{"compound": "near-interface oxygen vacancy in a-La2O3/a-SiO2", "system": "1.5 Å into the amorphous La2O3 from interface 2, at a site bonded to 4 La", "method": "HISS", "remark": "one site in one model; a nearby site is lower; a lower state of another sort isn't counted; not converged with the cell's size; the same calculation in HSE06 missed its lab check", "(+1/0) charge transition level above the VBM of amorphous La2O3 [eV]": 4.10}
{"compound": "hydrogen interstitial close to the amorphous La2O3/amorphous HfO2 interface", "system": "5.3 Å into the amorphous La2O3 from interface 2, bonded to 1 La + 1 O at charge +1, bonded to 3 La at charge -1", "method": "HSE06", "remark": "one site in one model; includes a wider rearrangement of the stack; this method missed its lab check", "(+1/-1) charge transition level above the VBM of amorphous La2O3 [eV]": 2.95, "(+1/-1) charge transition level below the CBM of amorphous La2O3 [eV]": 1.77, "(+1/-1) charge transition level above the VBM of amorphous HfO2 [eV]": 3.66, "(+1/-1) charge transition level below the CBM of amorphous HfO2 [eV]": 1.89}